Computed values

1. Mo(110) with adsorbed HCHO: RPBE//rev-vdW-DF2 (remark: the same calculation in rev-vdW-DF2 missed its lab check on binding energies) harmonic free energy of adsorption at 10 Pa (200 °C) -0.29 eV, harmonic free energy of adsorption at 10 Pa (300 °C) -0.03 eV, harmonic free energy of adsorption at 10 Pa (400 °C) 0.23 eV
2. SiH3OCH(CH3)2 adsorbed on Si-terminated C49-TiSi2(021) (axes a < c < b): optB88-vdW//rev-vdW-DF2 (remark: the same calculation in rev-vdW-DF2 missed its lab check on binding energies) harmonic free energy of adsorption at 10 Pa (200 °C) 0.64 eV, harmonic free energy of adsorption at 10 Pa (300 °C) 0.90 eV, harmonic free energy of adsorption at 10 Pa (400 °C) 1.16 eV
3. CpH adsorbed on Si-terminated hexagonal MoSi2(10-11): rev-vdW-DF2 (remark: this method missed its lab check on binding energies) harmonic free energy of adsorption at 10 Pa (200 °C) 0.05 eV, harmonic free energy of adsorption at 10 Pa (300 °C) 0.32 eV, harmonic free energy of adsorption at 10 Pa (400 °C) 0.59 eV
4. Rh(211) with adsorbed HCN: rev-vdW-DF2 (remark: this method missed its lab check on binding energies) harmonic free energy of adsorption at 10 Pa (200 °C) -0.98 eV, harmonic free energy of adsorption at 10 Pa (300 °C) -0.72 eV, harmonic free energy of adsorption at 10 Pa (400 °C) -0.46 eV
5. Ru(0001) with adsorbed C2H4: RPBE//rev-vdW-DF2 (remark: the same calculation in rev-vdW-DF2 missed its lab check on binding energies) harmonic free energy of adsorption at 10 Pa (200 °C) 0.66 eV, harmonic free energy of adsorption at 10 Pa (300 °C) 0.92 eV, harmonic free energy of adsorption at 10 Pa (400 °C) 1.17 eV
6. Ir(111) with adsorbed ZnF2: optB88-vdW//rev-vdW-DF2 (remark: the same calculation in rev-vdW-DF2 missed its lab check on binding energies) harmonic free energy of adsorption at 10 Pa (200 °C) -0.31 eV, harmonic free energy of adsorption at 10 Pa (300 °C) -0.10 eV, harmonic free energy of adsorption at 10 Pa (400 °C) 0.11 eV
7. adsorbed AlClI2 on Al-terminated θ-CuAl2(001): RPBE//rev-vdW-DF2 (remark: the same calculation in rev-vdW-DF2 missed its lab check on binding energies) harmonic free energy of adsorption at 10 Pa (200 °C) 0.04 eV, harmonic free energy of adsorption at 10 Pa (300 °C) 0.31 eV, harmonic free energy of adsorption at 10 Pa (400 °C) 0.57 eV
8. AlH(CH3)I adsorbate on γ-phase TiAl(110) with Al termination: RPBE//rev-vdW-DF2 (remark: the same calculation in rev-vdW-DF2 missed its lab check on binding energies; some starts fell apart, so it may be short-lived) harmonic free energy of adsorption at 10 Pa (200 °C) 0.14 eV, harmonic free energy of adsorption at 10 Pa (300 °C) 0.42 eV, harmonic free energy of adsorption at 10 Pa (400 °C) 0.69 eV